Computed values

compound & case & theory & remark & result \\
\hline
parallel-oriented MoS2 bilayer during a lateral shift of its top layer from AbA BcB to AbA CaC stacking & 1 GPa pressure applied perpendicular to the layers, first letter is the lowest site, anion sites in capitals & optB86b-vdW & not checked against measurements & a (constrained to the monolayer lattice constant aML) 3.161 angstrom; change in the vacuum-to-vacuum electric potential difference, top minus bottom 148.6 mV; switchable P_2D (half the absolute change in vertical dipole per area) 0.658 pC/m; 2D elastic stiffness constant C11 of the monolayer 138.8 N/m; 2D elastic stiffness constant C12 of the monolayer 32.5 N/m \\
a 4-layer stack of BN in Ab Ca Ac Ca stacking & sites lettered from the bottom, anions in capitals & LDA & not checked against measurements & a (constrained to the monolayer lattice constant aML) 2.489 angstrom; electrostatic potential of the top vacuum region relative to the bottom one -151.3 mV; out-of-plane polarization P_2D (positive upward) -1.340 pC/m \\
4-layer MoSe2 van der Waals homostructure in AbA-CaC-AcA-CaC registry & anion positions in capital letters, lowest atomic plane first & optB86b-vdW & not checked against measurements & a (constrained to the monolayer lattice constant aML) 3.291 angstrom; binding energy per interface between layers 25.22 meV Å⁻²; electrostatic potential of the top vacuum region relative to the bottom one 52.2 mV; out-of-plane polarization P_2D (positive upward) 0.462 pC/m \\
parallel bilayer of WS2 on MoS2 sliding from AbA BcB to AbA CaC stacking & atomic planes listed from the bottom, A/B/C for anions, layers strained to share one in-plane unit cell & LDA & not checked against measurements & lattice parameter 3.126 angstrom; change in the vacuum-to-vacuum electric potential difference, top minus bottom 164.9 mV; switchable P_2D (half the absolute change in vertical dipole per area) 0.730 pC/m; interlayer slip barrier from AbA CaC stacking 19.30 meV per unit cell; sliding barrier per area (initial stacking AbA CaC) 2.281 meV Å⁻²; sliding barrier (out of AbA BcB stacking) 17.76 meV per unit cell \\